With DFT (PBEsol), we obtain for Ca₂NiO₄ (I4/mmm, no. 139) (magnetic moments reversed on every other (001) plane) a net magnetic moment μ of 0.00 μB/atom.

Calculations on HfMnIr₂Co₂Ga₂ (P-4m2, no. 115) with mBEEF yield a net magnetic moment μ of 0.64 μB/atom.

With revTPSS, we obtain for Ba2NiO2F2 (I4/mmm) a net magnetic moment μ of 0.16 μB/atom.

With hybrid DFT (HSE06), we obtain for TiVO4 (Pmmm) a net magnetic moment μ of 0.17 μB/atom.

With MGGAC, we obtain for Pt3CuNi4 (Pmm2) a net magnetic moment μ of 0.53 μB/atom.

With DFT (r2SCAN), we obtain for Y₃Co₂Zn (P4/mmm, no. 123) a net magnetic moment μ of 0.19 μB/atom.

Calculations on Co₂Pd₂Ni (I4mm, no. 107) with DFT (r2SCAN) yield a net magnetic moment μ of 1.03 μB/atom.

With DFT (r2SCAN), we obtain for Ba2CoPO6 (Fm-3m) (on the lattice of Sr2CoPO6) a net magnetic moment μ of 0.40 μB/atom.

Calculations on NbV₂Se₄Te₂ (P3m1, no. 156) (spin-polarized, FM) with r²SCAN+D3(BJ) yield a net magnetic moment μ of 0.13 μB/atom.

With AM05, we obtain for B2 FeAl a net magnetic moment μ of 0.33 μB/atom.

With DFT (PBEsol), we obtain for MgFePd₆ (P4/mmm, no. 123) ((001) plane strained biaxially by -2%) a net magnetic moment μ of 0.50 μB/atom.

With hybrid DFT (HSE06), we obtain for CrBi₄Te₇ (C2/m, no. 12) ((010) plane strained biaxially by +0.8%) a net magnetic moment μ of 0.33 μB/atom.

Calculations on YbFe₂Ge₂ (I4/mmm, no. 139) (magnetic moments reversed on every other (110) plane) with DFT (r2SCAN) yield a net magnetic moment μ of 0.00 μB/atom.

With DFT (PBEsol), we obtain for Rb₃MnCl₅ (I4/mcm, no. 140) (at the lattice parameters of Cs₃MnCl₅) a net magnetic moment μ of 0.56 μB/atom.

With HSEsol, we obtain for MnZn13 (C2/m) a net magnetic moment μ of 0.20 μB/atom.

With TM, we obtain for Mn5SeTe4 (I-4m2) (on the lattice of Cd5SeTe4) a net magnetic moment μ of 2.50 μB/atom.

Calculations on CoCu6Al (P4/mmm) with DFT (r2SCAN) yield a net magnetic moment μ of 0.00 μB/atom.

Calculations on Co₂Ge (P-62m, no. 189) with DFT (r2SCAN) yield a net magnetic moment μ of 0.81 μB/atom.

Calculations on Mn₂SnPb₃ (Fmm2, no. 42) with DFT (r2SCAN) yield a net magnetic moment μ of 1.17 μB/atom.

With HSE06+D3(BJ), we obtain for ordered MoVS₀.₅Te₃.₅ (P3m1, no. 156) (+1% [0001] uniaxial strain) a net magnetic moment μ of 0.18 μB/atom.

Calculations on CrNi₂Ga (P4/mmm, no. 123) with DFT (PBEsol) yield a net magnetic moment μ of 0.90 μB/atom.

With hybrid DFT (HSE06), we obtain for CsCrSO6 (P312) (spins parallel) a net magnetic moment μ of 0.11 μB/atom.

With PBEsol+SOC, we obtain for MgFeC₂O₆ (R-3, no. 148) a net magnetic moment μ of 0.40 μB/atom.

With PBEsol+SOC, we obtain for TiCoGe (P-62m, no. 189) (remark: doubtful: the result may owe much to the strain of another method's geometry) a net magnetic moment μ of 0.12 μB/atom.